Computed values

Formula  Space group  Case  Method  Remark  Calculated bandgap [eV]
Ac1 Cs1 S1 Se1  R3m, #160  -  RS-DDH  -  4.13
Be1 Cd1 Se1 Te1  Pmm2, #25  -  HSE06  -  1.85
Au3 B2 Y1  P6/mmm, #191  -  HSE06  -  0.00
Cu2Ga2STe3  C2  +1.8% shear strain between [100] and [010]  r2SCANh  -  1.41
Se5S3  P1  -  LDA  doubtful: it relaxed to a cell whose proportions differ from the given one's by over 8%  0.76
ordered In0.25Al0.75N  Amm2, #38  uniaxial strain ∥ [100]: -2.4%, transverse dimensions constant  MN15-L  -  2.32
Co1 Ru1 Ta1  P63/mmc, #194  +3% uniaxial strain parallel to [0001]  HSE06  -  0.00
Ge4SSeTe2  R3m  at 3 GPa  HSE06  -  0.53
τ-MnAl  P4/mmm, #123  (110) in-plane biaxial strain of -1.6%  HSE06  -  0.00
Sn2Cd3SeTe4  R-3m  on the lattice of Sn2Ge3SeTe4  LDA  -  0.00
NbAl  C2/m  -  SCAN+rVV10  -  0.00
Cl4 Ga1 O1 Os1  C2/m, #12  -  rVV10  -  0.00
Ni1 Si1 Zr1  P63mc, #186  constrained to the TiNiSi lattice  r2SCAN  -  0.00
Cs1 La1 Te2  R3m, #160  +1.2% uniaxial strain parallel to [11-20]  TASK  -  2.97
HgMoO4  C2/c  +0.8% uniaxial strain along [100]  PBEsol  -  2.08
Ge1 O1 Sr3  Pm-3m, #221  constrained to the Ca3GeO lattice  PBEsol  -  0.00
Al1 B2 N2 P1  I-4m2, #119  +1.5% uniaxial strain parallel to [110]  LDA  -  1.03
Al2 Co1 La1 Mg1  P4/mmm, #123  -  PBEsol+DMFT  -  0.00
Cd1 F6 Sr1 Zn1  P312, #149  (0001) in-plane biaxial strain of +2%  AM05  -  4.22
Cd1 K2 Se4 Si1  I-42m, #121  constrained to the K2CdSiTe4 lattice  BEEF-vdW  -  1.64
ordered Sn0.375Si0.125Ge0.5  Cm, #8  -3% uniaxial strain parallel to [001]  HSE06  -  0.00
Ag3AuC4N4S4  Pm  -  PBEsol  -  1.69
Cu3 Mg2 Ni1  P-3m1, #164  -  rev-vdW-DF2  -  0.00
Cd4 S1 Se1 Te2  P3m1, #156  -  DD-r2SCANH  -  1.29